Simulation summary

* HfSi2 (C2/c), In on the Si site (In_Si) (next to 4 Hf and 4 Si), 1 in 20: r2SCAN electronic DOS in a window of about ±0.4 eV centered on the Fermi energy 0.208 states/eV per atom